{"formula": "Zn2PF", "sg": "P-6m2", "xc": "DFT-PBEsol", "density of states N(E) averaged over approximately E_F ± 0.2 eV [states/eV per atom]": 0.096}
{"formula": "CsBrF6 (cesium hexafluorobromate(V))", "sg": "R-3", "case": "-2.25% uniaxial deformation along [0001]", "xc": "RPBE", "calculated direct gap E_g,dir [eV]": 4.109}